Crystal & Symmetry & System & Functional & Remark & Result \\
\hline
isolated V⁰–Nb⁰ atom pair & - & lowest-energy state found, classical scattering from the repulsive branch, as a function of c.m. collision energy & scalar-relativistic MP2 & not checked against measurements; less sure, as one determinant describes the pair poorly; far from CCSD(T), as second order isn't enough & momentum-transfer cross section (at 300 eV) 2.34 Å²; momentum-transfer cross section (at 1000 eV) 1.33 Å²; momentum-transfer cross section (at 3000 eV) 0.670 Å² \\
elementary step Ni(cyclo[C(CHCH3)CHCHCHCH])(ads) → Ni(ads) + cyclo[C(CHCH3)CHCHCHCH](ads) on the Ni(111) surface & - & - & rev-vdW-DF2 & this method missed its lab check & activation barrier from the adsorbed reactant 0.34 eV \\
3C-silicon carbide & - & Pt substitutional on C, charge state +1, 1 unpaired electron, free-carrier scattering neglected, defect concentration 1 × 10²⁰ cm⁻³, T = 300 K, RTA & r2SCAN + T-matrix and Boltzmann transport & this method missed its lab check on dopants that give free carriers; the defect's scattering is probably a little low; leaves out scattering by the defect's spin or reorientation & phonon frequency (below which 50% of the heat is carried) 5.9 THz; phonon mean free path (below which 50% of the heat is carried) 110 nm \\
extra Ga atom in organosilicate glass (SiCOH) whose bridges are one-quarter CH2 & - & charge: +1, configurational average over supercells & HSE06 on r2SCAN geometries & not checked against measurements; the glass is a bond-switching model & barrier to migrate 10 Å from its lowest site 0.75 eV \\
GaN & P63mc & wurtzite structure, in uniaxial strain normal to (11-20), lateral lattice held & RPBE & - & true tensile stress (at 18% tensile strain) 31.3 GPa; true tensile stress (at 21% tensile strain) 32.3 GPa; true tensile stress (at 24% tensile strain) 32.5 GPa; true tensile stress (at 27% tensile strain) 32.0 GPa; true tensile stress (at 30% tensile strain) 30.9 GPa \\
reaction SnClI2(g) + e⁻ → SnClI⁺(g) + I(g) + 2e⁻ & - & - & r2SCAN-D4//ωB97X-D3(BJ) & not checked against measurements & thermochemical threshold energy at 0 K 10.20 eV \\
the gas-phase ion-pair formation e⁻ + YH(OEt)2 → Y(OEt)2⁺ + H⁻ + e⁻ & - & - & r2SCAN-D4//ωB97X-D3(BJ) & not checked against measurements & thermochemical threshold energy at 0 K 7.46 eV \\
gas-phase dissociative electron attachment e⁻ + RuCpMe(CO) → RuCp(CO) + CH3⁻ & - & - & B2GP-PLYP-D3(BJ)//ωB97X-D3(BJ) & not checked against measurements & thermochemical threshold energy at 0 K 2.65 eV \\
acetylacetonate (acac) adlayer on Al/Rh-terminated RhAl(110) & - & 1.77 nm² cell, acac: acetylacetonate & r2SCAN+rVV10//rev-vdW-DF2 & not checked against measurements & mean formation energy per adsorbate (4.0 per nm², against CH4(g), H2O(g) and H2(g)) 5.05 eV; mean formation energy per adsorbate (4.5 per nm², against CH4(g), H2O(g) and H2(g)) 5.18 eV \\
BPSG oxide with atomic ratios B/Si = 3/14 and P/Si = 2/14 (simulation cell Si28B6P4O75) & - & reaction P-O + H2 → P-H + H-O of one molecule with one P-O bond, at one 1.56 Å bond chosen for a low-energy saddle point, where the P under attack has 4 O neighbours and the leaving O has 1 P and 1 Si, its other bond lying at 152° to this one & transition-state theory on r2SCAN+rVV10 & not checked against measurements; the glass is a bond-switching model; other bonds change too; may be several orders of magnitude too high; the highest of 3 saddles; the H passes by way of another atom; rough, as the saddle's unstable mode wasn't resolved; a higher saddle may lie on the way; no tunnelling or back reaction & log10 of the rate constant in s⁻¹ (once the molecule is beside the bond, 25 °C) -10.6; log10 of the rate per bond in s⁻¹ (in equilibrium with the gas at 1 bar, 25 °C) -23.4 \\
bare W(110) & - & Cl atom (in ClSi; bonded to Si) of reacted SiCl4 (split into ClSi (on W) and 3 × Cl (on W)), coverage 0.88 per nm² & PBEsol ΔSCF on r2SCAN+rVV10 geometries & not checked against measurements; other products may be lower & core-level Cl 2p3/2 binding-energy shift (relative to Cl bonded to Si in gaseous SiCl4, after adding the adsorbate-free surface's work function) -2.62 eV \\
cubic Y2O3 & Ia-3 & interstitial H, in its lowest form at each charge & DD-r2SCAN & not checked against measurements & lowest principal value of the elastic dipole (positive if it expands the crystal) (charge +1, Fermi level at the valence band top) 0.2 eV; middle principal value of the elastic dipole (positive if it expands the crystal) (charge +1, Fermi level at the valence band top) 2.3 eV; highest principal value of the elastic dipole (positive if it expands the crystal) (charge +1, Fermi level at the valence band top) 4.7 eV \\
isolated O⁰–Ir⁰ atom pair & - & best candidate found for the electronic ground state & scalar-relativistic r2SCAN & - & energy of the next electron configuration found above the lowest (1.5 Å apart) 0.29 eV \\
the gas-phase dissociative ionization e⁻ + SiHFBrI → SiHFBr⁺ + I + 2 e⁻ & - & - & r2SCAN-D4//ωB97X-D3(BJ) & not checked against measurements & thermochemical threshold energy at 0 K 11.18 eV \\
O_i defect in amorphous In-Ga-Zn oxide, cation ratio In:Ga:Zn = 4:1:1 & - & where the defect of charge 0 is a peroxide species, first O coordinated to Zn at 2.01 Å and In at 2.21 and 2.65 Å, second to In at 2.20 and 2.26 Å & DFT-r2SCAN & a learned potential made the glass; not checked against measurements, and a related check on crystals missed; a single hole may be bound too weakly; one site in one model; includes a lasting rearrangement of the glass & transition level below conduction band (0/-1) -0.11 eV; transition level below conduction band (-1/-2) 0.44 eV; transition level above valence band (0/-1) 1.39 eV; transition level above valence band (-1/-2) 0.84 eV \\
gaseous Mo(NMe2)3⁻ & - & triplet, anion of: tris(dimethylamido)molybdenum & ωB97M-V//ωB97X-D3(BJ) & - & electronic energy of the quintet relative to the triplet 0.41 eV \\
H_i in a melt-quenched a-InGaZnO4 model, dT/dt = -3 K/ps during the quench & - & model 5 (168 atoms/cell), Fermi level at E_C, reservoir ½H2 & DFT-r2SCAN & a learned potential made the glass; the activation energy is too high, to judge by measurements & lowest formation energy plus long-range migration barrier (charge +1) 0.12 eV \\
AlHF2(ads) → AlHF(ads) + F(ads) on NiAl(110) with mixed Al/Ni termination & - & - & RPBE//rev-vdW-DF2 & this method puts whole depositions too far uphill & reaction energy (each species adsorbed separately) 0.76 eV \\
first intermediate in the aqueous cleavage of the W-O bond of WO2(OH)-OWO2OH (a cluster model of WO3) by NH2OH (by its O) & - & 3 further explicit waters, etchant at 1 mol/L, a path on which the metal first binds the new group; at this point: with the bond whole and a new group other than water on the metal & ωB97M-V/SMD//B3LYP-D4 & - & W-O Wiberg bond order (bond to the leaving group) 0.64; intrinsic atomic orbital charge on the central W 2.05 e; intrinsic atomic orbital charge on the leaving O -0.82 e \\
bare Co(0001) & - & reaction CoCp2 → C10H9Co* + H* (by C-H scission; CoCp2 = bis(cyclopentadienyl)cobalt) at a full inhibitor layer of acetylacetone (enol) (bound by Hacac → C5H7O2* + ½ H2; 2.7 per nm²), 1.47 nm² cell, gas at 10 Pa & transition-state theory on rev-vdW-DF2//r2SCAN+rVV10 & not checked against measurements; its electronic state is in doubt; the inhibitors move aside, over an unknown barrier; with estimated vibrations & log10 of the reverse rate constant in s⁻¹ (250 °C) -2.5 \\
gaseous GaH(OH)2⁻ & - & doublet, anion of: hydridodihydroxogallium & ωB97X-D3(BJ) & - & Ga-H distance (center to ligand) 1.623 Å; shortest Ga-O distance (center to ligand) 1.875 Å; longest Ga-O distance (center to ligand) 1.892 Å; smallest H-Ga-O angle 108 degrees; largest H-Ga-O angle 114 degrees; O-Ga-O angle 104 degrees \\
single O-for-Rh substitution 3.3 Å deep in Si-terminated RhSi(011) (MnP prototype) & - & cell edges b₀ < a₀ < c₀, O sits off the site in the optimized structure & BEEF-vdW on rescaled rev-vdW-DF2 geometries & the same calculation in rev-vdW-DF2 missed its lab check on pure metals & substitution energy (O taken from gaseous H2O minus H2, Rh returned to solid Rh) 2.65 eV \\
regular O atom near the interface of HfO2/SiO2 on Si(001) & - & 1.3 Å into the amorphous SiO2 from interface 1, the upper (001) face of Si against SiO2, total charge +1, reaction: H in a bond of the channel → H on the interface's O & DFT-HSE06 & one path at one site in one model; the reactants have a lower arrangement; not checked against measurements & forward barrier 1.69 eV; reaction energy (final less initial state) 0.21 eV \\
wurtzite Al0.75Sc0.25N with 8.33% Ga on the cation sublattice & - & (0001) layer biaxially strained by +3%, one quasi-random Al32Sc12Ga4N48 structure, one polar domain & DFT-PBEsol & not checked against measurements & elastic constant C11 280 GPa; elastic constant C12 122 GPa; elastic constant C13 122 GPa; elastic constant C33 159 GPa; elastic constant C44 113 GPa \\
sinoite (disilicon dinitride oxide) & - & Si vacancy, overall spin moment 0 μB when the defect charge is 0, 1 μB when it is -1, metastable arrangement when it is 0 & DD-r2SCAN & a lower electronic state was found; one charge is never the lowest (negative U); one vibration describes it poorly; such values missed their lab check & Huang Rhys factor (charge 0, from the geometry of charge -1) 55; effective phonon energy (charge 0, along the 0/-1 configuration coordinate) 34 meV; Huang Rhys factor (charge -1, from the geometry of charge 0) 40; effective phonon energy (charge -1, along the 0/-1 configuration coordinate) 67 meV \\
ruthenium monosilicide & Pm-3m, no. 221 & Si–vacancy pair on the Ru sublattice & DFT-r2SCAN & this method missed its lab check on diffusion in compounds; may depend on the cell's size & effective formation energy (stoichiometric crystal at 300 °C) 3.01 eV \\
gas-phase dissociation MgHEt → MgEt + H & - & - & r2SCAN-D4//ωB97X-D3(BJ) & not checked against measurements & bond dissociation energy at 0 K 2.79 eV \\
the gas-phase dissociative ionization e⁻ + SnH(NH2) → SnH⁺ + NH2 + 2 e⁻ & - & - & ωB97M-V//ωB97X-D3(BJ) & not checked against measurements & thermochemical threshold energy at 0 K 10.45 eV \\
(110)-oriented SrTiO3/LaScO3 perovskite superlattice & - & alternating 1 and 1 cation planes, zero stress, space group P21 & r2SCAN+rVV10 & not checked against measurements & mean bond length of Sr 2.675 Å; shortest bond of Sr 2.500 Å; effective coordination number of Sr 8.6; largest displacement of Sr from its ideal site 0.13 Å; mean bond length of La 2.584 Å; shortest bond of La 2.365 Å \\
appearance of O⁺ from gaseous SeO2F2 under electron impact (co-products: SeOF2 + 2 e⁻) & - & - & CCSD(T)//ωB97X-D3(BJ) & not checked against measurements & thermochemical threshold energy at 0 K 15.73 eV \\
pristine (0001) face of the α polymorph of Al2O3 & - & ordered monolayer of the amine C6H7N (R-NH2 → RNH2*, R = phenyl), 2-molecule cell, 5.11 molecules/nm² & rev-vdW-DF2 & - & mean number of bonds to the surface 1 per molecule; mean bond length from the molecule's N to the surface's Al 2.06 Å \\
Cr-doped m-ZrO2 (P21/c), 6.25 cat% Cr, with 1.56% compensating O vacancies & - & fully relaxed Zr30Cr2O63 supercell, one special quasi-random structure & DFT (LDA) & not checked against measurements & shortest edge of the pseudocubic cell 5.081 Å; middle edge of the pseudocubic cell 5.144 Å; longest edge of the pseudocubic cell 5.253 Å \\